Simulation summary

Within r2SCAN + SOC, C17H16N2O5 (Cc) is found to have a r2SCAN gap with the coupling of 1.55 eV. C6H6As2Cl4N2 (P-1) was studied in r2SCAN+rVV10, where its elastic constant (C24) equals 4.3 GPa, its elastic constant (C25) equals -0.9 GPa, its elastic constant (C26) equals -1.5 GPa, its elastic constant (C34) equals 0.3 GPa, its elastic constant (C35) equals 1.4 GPa and its elastic constant (C36) equals 1.4 GPa. Ca2PtO4 (Pbca) was studied in HSE06 hybrid DFT, where its calculated least direct gap equals 2.41 eV, its calculated band gap with spin-orbit coupling equals 2.31 eV and its calculated least direct gap with spin-orbit coupling equals 2.31 eV. Ti4CuAu3 (P4mm) was studied in r2SCAN meta-GGA, where its mean Bader basin volume (Ti) equals 12.6 Å³, its mean Bader basin volume (Cu) equals 15.3 Å³ and its mean Bader basin volume (Au) equals 21.3 Å³. Tl3Dy2SbTe6 (C2/m) was studied in r2SCAN+rVV10 (remark: 4f levels left out), where its calculated least direct gap equals 1.05 eV, its calculated band gap with spin-orbit coupling equals 0.28 eV and its calculated least direct gap with spin-orbit coupling equals 0.89 eV. ScAuGa5 (P4/mmm) was studied in r2SCAN meta-GGA, where its resistivity times mean free path along worst axis equals 21.2 ×10⁻¹⁶ Ω m². Within r2SCAN meta-GGA, SrCa4Pd (Immm) is found to have a quadrupole coupling size (Pd) of 128 MHz and a highest NQR line (Pd) of 36.6 MHz. Within r2SCAN meta-GGA, Y2Ni3GaSn4 (P-4m2) is found to have a mean Bader basin volume (Y) of 16.9 Å³, a mean Bader basin volume (Ni) of 17.1 Å³, a mean Bader basin volume (Ga) of 18.3 Å³ and a mean Bader basin volume (Sn) of 23.4 Å³. La2CoAgZn (P4/mmm) was studied in r2SCAN meta-GGA, where its magnetic moment equals 0.00 μB per atom. Co3RhIr12 (P4/mmm) was studied in r2SCAN meta-GGA, where its sizes of spin moments (with spin-orbit coupling, Co) equals 2.00 μB. SrPd2Sn2 (P4/nmm) was studied in r2SCAN meta-GGA, where its nearest neighbours (Pd–Sn) equals 2.66 Å and its nearest neighbours (Sr–Pd) equals 3.53 Å. Within r2SCAN+rVV10, CuAlIBr3 (P1) is found to have an energy above hull of 35 meV/atom, a cohesive energy of 3.16 eV/atom, a density of 4.22 g/cm³ and a formation energy with spin-orbit coupling of -0.852 eV/atom.